First-principles data

DFT (r2SCAN) predicts that an In atom (with a share of the trapped electrons; neighbours O at 2.13, 2.14, 2.37 and 2.54 Å; nearest metal In at 2.88 Å; 3.0 Å from the defect) at interstitial H (charge -1; as a hydroxyl; nearest metals Zn at 2.4 Å, Zn at 2.6 Å, Ga at 2.7 Å, In at 2.7 Å and In at 3.0 Å) in amorphous 3:2:1 indium-gallium-zinc oxide (remark: a learned potential made the glass; metals trap two of the electrons, and in HSE06 such forms are almost never as stable as charge +1; includes a lasting rearrangement of the glass) has an increase in s-electron count within the atomic sphere relative to the same atom without the defect of 0.16.
DFT (r2SCAN) gives an In atom (with a share of the trapped electrons; neighbours O at 2.08, 2.22, 2.36 and 2.56 Å; nearest metal Zn at 3.11 Å; 2.16 Å from the defect) at interstitial H (charge -1; as a hydroxyl; nearest metals In at 2.2 Å, In at 2.5 Å, Zn at 2.5 Å, In at 2.9 Å and Zn at 3.2 Å) in amorphous ternary oxide containing indium and zinc in a mole ratio of 2 to 1 (remark: a learned potential made the glass; it may ionize in a larger cell; metals trap two of the electrons, and in HSE06 such forms are almost never as stable as charge +1) an increase in s-electron count within the atomic sphere relative to the same atom without the defect of 0.23.